Simulation summary

We ran r2SCAN on Cu7Au in P-6m2 and found that its density of states N(E) averaged over approximately E_F ± 0.2 eV is 0.325 states/eV per atom.

When GeSnC in Ima2 (at 9 GPa) is calculated with MS-PBEl, the density of states N(E) averaged over approximately E_F ± 0.2 eV is 0.364 states/eV per atom.

We ran SevenNet-l3i5 (machine-learned potential) on Pt7Co in I4/mmm (remark: not the ground state) and found that its atomic volume is 15.2 A^3/atom.

When Co3PdPt2 in Amm2 (cell parameters taken from Co3PdNi2) is calculated with PBEsol, the density of states N(E) averaged over approximately E_F ± 0.2 eV is 0.833 states/eV per atom, the spin polarization P close to the Fermi level is -50.37 % and the largest atomic spin magnetic moment is 1.813 Bohr magnetons.

We ran PET-OMat-S (machine-learned potential) on Fe2TlSe2 in I4/mmm and found that its atomic volume is 20.9 A^3/atom.

When CaCoS2O8 in C2/m (+0.5% uniaxial deformation along [100]) is calculated with evGW@r²SCAN, the computed VBM–CBM gap is 7.99 eV.

When MnNi5Ga6 in Immm is calculated with HSE03 (remark: not the ground state), the net magnetic moment μ is 0.31 Bohr magnetons per atom.

We ran GAM on Ca3Ga4Si2 in C2/m (+2% uniaxial strain along [100]) and found that its density of states N(E) averaged over approximately E_F ± 0.2 eV is 0.318 states/eV per atom.

We ran LAK on NbPt in Pmma ([010], [001] shear strain component = +3.6%) and found that its computed VBM–CBM gap is 0.00 eV. Measurements on unstrained NbPt (phase not stated) find a band gap of 0 eV (a metal, no gap).

When PbZnSSe in P63mc is calculated with r2SCAN, the atomic volume is 28.3 A^3/atom.

When oxammite (C2H10N2O5) (+1.6% (100) biaxial strain) is calculated with SevenNet-0+D3(BJ) (machine-learned potential), the E_strain is 0.764 meV/atom and the avg. in-plane stress (+ = tension) is 0.927 GPa.

When AuTaS3 in Cmcm is calculated with r2SCAN, the cell parameter a is 3.393 Å, the cell parameter along the b axis is 14.36 Å, the c is 7.634 Å, the calculated density is 8.466 g/cm3, the average distance from each atom to its closest neighbor is 2.456 Å and the shortest S–neighbor distance in the first coordination shell is 2.365 Å.

We ran optPBE-vdW on InAl4N2P3 in R3m (-1% (0001) biaxial strain) and found that its atomic volume is 17.5 A^3/atom.

We ran r²SCAN+rVV10 on Ba2CdS3 in Pnma and found that its electron effective mass m* is 0.66 m_e.

We ran MS-PBEl on LiCuAg2Cl4 in Amm2 (remark: doubtful: it includes the strain energy of another functional's geometry) and found that its energy relative to the ordered I-42m structure is -0.783 meV/atom.

When TlLiZnS2 in I-4m2 is calculated with r2SCAN, the computed VBM–CBM gap is 2.16 eV.

When Mg3SnPb2As3Sb3 in Cm is calculated with PET-MAD-S 1.6 (machine-learned potential), the ΔH_f is -0.25 eV/atom.

When Sr2GaP2O8F2 in P2_1/c (+1.5% (001) biaxial strain) is calculated with PBEsol (remark: without LO-TO splitting), the top zone-centre optical mode is 1038 cm^-1.

We ran PBEsol on Zr3PtNiZnAl3 in P-6 and found that its computed VBM–CBM gap is 0.00 eV.

When Sc6SnGeS4 in C2/m is calculated with AM05, the density of states N(E) averaged over approximately E_F ± 0.4 eV is 0.551 states/eV per atom.

When Ti3MnFe2 in P4/mmm is calculated with PBEsol+DMFT, the maximum dynamically screened moment of a d shell in the paramagnetic state is 0.392 Bohr magnetons, the maximum short-time (τ = 0) d-shell moment is 1.888 Bohr magnetons and the effective mass enhancement is 1.383.

We ran RPA@r²SCAN on LiTaRhTl in F-43m (remark: doubtful: it includes the strain energy of another functional's geometry) and found that its ΔH_f is -0.16 eV/atom.

When R-Nb2O5 in C2/m (-1.5% (100) biaxial strain) is calculated with PBEsol, the computed minimum direct band gap is 2.783 eV. Experimentally, unstrained Nb2O5 (orthorhombic, Pbam) has a band gap of 3.5 eV.

When CrAl in P4/nmm is calculated with MACE-MPA-0 (machine-learned potential), the elastic modulus C44 is 80.48 GPa, the VRH Poisson's ratio is 0.267, the polycrystalline longitudinal elastic wave velocity v_l is 6.916 km/s, the speed of sound (shear waves, polycrystal) is 3.897 km/s and the elastic Debye temperature θ_D is 546.0 K.

We ran PBEsol+DMFT on Ti2FePt9 in P4/mmm (remark: not the ground state) and found that its maximum dynamically screened moment of a d shell in the paramagnetic state is 2.892 Bohr magnetons and its maximum short-time (τ = 0) d-shell moment is 3.010 Bohr magnetons.

When Cu2Al3 in P-3m1 (+2.4% strain along the [1-100] axis, no transverse cell relaxation) is calculated with SCAN, the density of states N(E) averaged over approximately E_F ± 0.2 eV is 0.256 states/eV per atom.

When NbMo7 in P4/mmm (at 10 GPa) is calculated with HSE06, the density of states N(E) averaged over approximately E_F ± 0.2 eV is 0.382 states/eV per atom.

When Ag2Cr2SnS6 in C2/m (C2/m order with 67% unlike pairs) is calculated with r2SCAN, the cell parameter a is 6.199 Å, the cell parameter along the b axis is 10.81 Å, the c is 7.659 Å, the calculated density is 4.263 g/cm3 and the average distance from each atom to its closest neighbor is 2.382 Å.

We ran MACE-MPA-0 (machine-learned potential) on V2Pt6B in Fm-3m and found that its bulk modulus is 211 GPa.

We ran HSE06 on BaBi2Al2O7 in R32 (-3% uniaxial deformation along [0001]) and found that its computed minimum direct band gap is 4.721 eV, its E_strain is 4.267 meV/atom and its uniaxial normal stress (compression negative) is -2.346 GPa.

When Ir2Rh3Ag in P3m1 (+1.5% uniaxial deformation along [0001]) is calculated with r2SCAN, the atomic volume is 14.6 A^3/atom.

We ran optB88-vdW on GeSiO4 in I41md (+1.5% biaxial strain in the (001) plane) and found that its computed minimum direct band gap is 3.173 eV.